We ran RPBE ΔSCF on r2SCAN+rVV10 geometries on a surface N atom (bonded to 4 Ta, and to C of the adsorbate; 0.5 Å above the adsorbate-free surface's top heavy atom) beside reacted hexafluorobutadiene (split into C4F2 (on N and Ta) and 4 × F (on Ta)) on distorted, bare (100) slab of cubic TaN (adsorbed at an areal density of 0.65/nm²) (remark: its lab check passed, but had no case like this; the thin slab distorts; the surface is metastable, as it has a lower form; the slab is probably too thin, so it may be 0.4 eV off; other products may be lower) and found that its N 1s core-level binding energy relative to EF (calibrated against one experimental peak) is 398.41 eV and its N 1s relative binding energy (substrate line set to zero) is -0.04 eV.
We ran transition-state theory on rev-vdW-DF2//r2SCAN+rVV10 on MoO2Cl2 adsorbed on a full inhibitor layer of acetic acid (bound by AcOH → C2H3O2* + ½ H2; 6.8 per nm²) on Co (0001), bare (surface cell area 1.47 nm²) (remark: not checked against measurements; the adsorbed precursor is ionized, so this holds only at about one per cell; with estimated vibrations) and found that its activation energy for molecular desorption from the Arrhenius equation at 400 °C is 0.46 eV, its decadic logarithm of the molecular desorption rate constant in s⁻¹ at 250 °C is 12.0 and its decadic logarithm of the molecular desorption rate constant in s⁻¹ at 400 °C is 13.0.